DFT results

| Compound | Symmetry | System | Functional | Remark | Result |
|---|---|---|---|---|---|
| ZrTi4N5 | I4/m | O substituting for N (next to 5 Ti and 1 Zr), 1 in 15 | PBEsol | - | electronic density of states near the Fermi level (within about 0.4 eV) 0.432 states/eV per atom |
| TiS | P-6m2 | Cl substituting for S, 1 in 27 | r2SCAN | - | lattice constant a 3.268 angstrom; lattice constant c 3.212 angstrom; mean dopant–neighbour distance over the 6 closest atoms 2.524 angstrom; change in average atomic volume 0.153 % |
| CuNi4Pt5 | P4/mmm | (1 1 0) facet, 3.8 Å thin film | LDA | - | computed Eg 0.0 eV |
| NiMnN2 | I-42d | (1 1 0) facet, 9.0 Å thin film | HSEsol | - | computed Eg 0.0 eV |
| NiTa | P4/nmm | vanadium-for-tantalum substitution, substitution level 1/16 | HSE06 | - | substitutional energy 0.5 eV |
| ordered AgGaS0.5Te1.5 | C2 | phosphorus-for-tellurium substitution (P_Te) (site 1 of 2), substitution level 1/12 | r2SCAN | - | substitutional energy 1.0 eV |
| rutile-type iridium oxide | - | - | LDA | - | electronic density of states near the Fermi level (within about 0.4 eV) 0.468 states/eV per atom |
| ordered Ba0.75Sr0.25AuSn | C2/m | - | PET-MAD-S 1.6 (machine-learned potential) | - | V/N 31 Å3/atom |
| Pd4La2Ge3As | P4mm | neutral missing palladium atom (v_Pd) (next to 2 As and 2 Ge), vs. pure elements, 30 atoms/cell | PBEsol | - | ΔEf 1.2 eV |
| ordered In0.75Al0.25As0.5Sb0.5 | P3m1 | (11-20) facet, 4.4 Å thin film | PBEsol | - | ionization energy 5.3 eV |
| In6GaBi2 | C2/m | - | OFR2 | doubtful: it includes the strain energy of another functional's geometry | formation energy per atom 0.1 eV/atom |
| Pb2SrTe3 | C2/m | indium-for-lead substitution (In_Pb), substitution level 1/10 | r2SCAN | - | substitutional energy 0.7 eV |
| ScZr4N4 | I4/m | O substituting for N, 1 in 16 | PBEsol | - | substitutional energy -1.4 eV |
| CsCl-type RuTi | - | sodium-for-titanium substitution (Na_Ti), 3.7% Na doping | HSE06 | - | electronic density of states near the Fermi level (within about 0.4 eV) 0.174 states/eV per atom |
| lead cyanamide | Pnma | sheet, 2-layer slab | HSE12s | - | computed Eg 2.8 eV |
| BiSnCu2Au2 | I4mm | (1 0 0) facet, 6.3 Å thin film | r2SCAN | doubtful | electronic density of states near the Fermi level (within about 0.2 eV) 0.321 states/eV per atom |
| WSi5C5N | P1 | middle pair | SevenNet-l3i5 (machine-learned potential) | - | defect pairing energy (negative when pairing is favourable) 0.113 eV |
| ScLa3O6 | Amm2 | fluorine-for-oxygen substitution (F_O) (next to 2 Sc), substitution level 1/18 | PBEsol | - | M_tot per cell 1 μ_B; largest single-site spin moment (m_max) 0.067 μ_B |
| CuLaBaS3 | P21/m | (0 1 0) facet, 4.1 Å thin film | AM05 | - | electron affinity (EA) 1.8 eV |
| germanium disulfide | P42/nmc | tungsten-for-germanium substitution (W_Ge), substitution level 1/8 | rVV10 | - | computed electronic gap between occupied and empty levels 0.000 eV |
| GaMg2Ge | P21/m | (0 1 0) facet, 4.0 Å thin film | r2SCAN+SOC | doubtful: it includes the strain energy of another functional's geometry | specific surface energy 0.7 J m-2 |
| Ti5Ge3 | Fmmm | neutral missing titanium atom (v_Ti) (11-fold site), 32-atom supercell, Ti-rich conditions | MACE-MPA-0 (machine-learned potential) | - | ΔEf 2.6 eV |
| Al3As2Sb | Pm | neutral antimony on the arsenic site (Sb_As) (site 3 of 4), vs. pure elements, 48 atoms/cell | r2SCAN | - | ΔEf 0.7 eV |
| HfZr2Ti2N5 | I4mm | - | HSE06 | doubtful: it includes the strain energy of another functional's geometry | formation energy per atom -1.8 eV/atom |
| PtNa2Se2 | Cmc21 | lithium-for-sodium substitution (Li_Na) (8-fold site), substitution level 1/12 | r2SCAN+rVV10 | - | computed largest gap near EF 1.105 eV; computed electronic gap between occupied and empty levels 1.105 eV |
| Ta2W2C3Si | C2/m | - | TM | - | electronic density of states near the Fermi level (within about 0.2 eV) 0.388 states/eV per atom |
| GaAl4PAs4 | Imm2 | (100) surface, 6.0 Å film | HSE12s+SOC | - | electron affinity (EA) 4.9 eV |
| K6Na6BiSb3 | Cm | - | PBEsol | - | energy relative to the composition-weighted average of K3Na3Bi2 and K3Na3Sb2 in their P3m1 forms -0.191 meV atom⁻¹ |
| ScYGe2 | Pmc21 | (0 1 0) facet, 16.7 Å thin film | PBEsol | - | specific surface energy 1.6 J m-2 |
| Ga6Zn2Ba | P4/mmm | neutral missing gallium atom (v_Ga) (10-fold site), vs. pure elements, 36 atoms/cell | r2SCAN | - | ΔEf -0.2 eV |
| Si | C2/m | (001) surface, 12.5 Å film, hydrogen-capped | r2SCAN+rVV10 | - | electron affinity (EA) 3.7 eV |
| A15 Nb3Te | - | magnesium-for-niobium substitution (Mg_Nb), substitution level 1/24 | r2SCAN | - | electronic density of states near the Fermi level (within about 0.4 eV) 0.532 states/eV per atom |